Simulation summary

Within DFT (r2SCAN), rock-salt iron(I) hydride is found to have a rigidity modulus of 42 GPa and a Young's modulus of 117 GPa.
GaMn5 in Cmmm was studied in DFT (r2SCAN), where its rigidity modulus equals 54 GPa and its Young's modulus equals 132 GPa.
lithium nickel dioxide in C2/m was studied in DFT (r2SCAN), where its rigidity modulus equals 83 GPa and its Young's modulus equals 207 GPa.
FeTaB3 in Cmcm was studied in DFT (r2SCAN), where its rigidity modulus equals 213 GPa and its Young's modulus equals 505 GPa.
VCrS3 in P-1 was studied in DFT (r2SCAN), where its rigidity modulus equals 51.1 GPa and its Young's modulus equals 124 GPa.
Within r2SCAN+U, GeV2O6 in P-1 is found to have a rigidity modulus of 70 GPa and a Young's modulus of 182 GPa.
Within r2SCAN+rVV10, Sb4Te3Se3 in Cm is found to have a rigidity modulus of 20 GPa and a Young's modulus of 50 GPa.
Al3FeSc4 in P4/mmm was studied in DFT (r2SCAN), where its rigidity modulus equals 49 GPa and its Young's modulus equals 123 GPa.
Within DFT (r2SCAN), Sr3PN in Pm-3m is found to have a rigidity modulus of 43 GPa and a Young's modulus of 102 GPa.
triclinic copper(II) metavanadate was studied in r2SCAN+U+rVV10, where its rigidity modulus equals 50 GPa and its Young's modulus equals 129 GPa.
GeAs2Te4 in R-3m was studied in r2SCAN+rVV10, where its rigidity modulus equals 22.5 GPa and its Young's modulus equals 56.1 GPa.
Within DFT (r2SCAN), Cu2LiPS4 in I-42m is found to have a rigidity modulus of 29 GPa and a Young's modulus of 77 GPa.
lithium niobite (LiNbO2) was studied in DFT (r2SCAN), where its rigidity modulus equals 110.9 GPa and its Young's modulus equals 272 GPa.
Cr2B3 in Cmcm was studied in DFT (r2SCAN), where its rigidity modulus equals 185 GPa and its Young's modulus equals 431 GPa.
cubic strontium tin oxide in Pm-3m was studied in DFT (r2SCAN), where its rigidity modulus equals 102 GPa and its Young's modulus equals 254 GPa.
BeGeAsP in Cc was studied in DFT (r2SCAN), where its rigidity modulus equals 64 GPa and its Young's modulus equals 154 GPa.
Within r2SCAN+U+rVV10, Fe7Sb10O18Br8 in P-1 is found to have a rigidity modulus of 14 GPa and a Young's modulus of 37 GPa.
Within r2SCAN+U, Na2Ni3P2O10H2 in C2/m is found to have a rigidity modulus of 44 GPa and a Young's modulus of 115 GPa.
Within DFT (r2SCAN), Sc3GeS2 in Immm is found to have a rigidity modulus of 66 GPa and a Young's modulus of 160 GPa.
Within DFT (LDA), AuScGe in P6_3mc is found to have a rigidity modulus of 54 GPa and a Young's modulus of 142 GPa.
Ta5N6 in P63/mcm was studied in DFT (r2SCAN), where its rigidity modulus equals 179 GPa and its Young's modulus equals 449 GPa.
AlMgLiH6 in R3 was studied in DFT (r2SCAN), where its rigidity modulus equals 33 GPa and its Young's modulus equals 78 GPa.
Within DFT (r2SCAN), ZrCoGe2 in Pbam is found to have a rigidity modulus of 88 GPa and a Young's modulus of 219 GPa.
MgSeO4 in Pnma was studied in DFT (r2SCAN), where its rigidity modulus equals 43 GPa and its Young's modulus equals 106 GPa.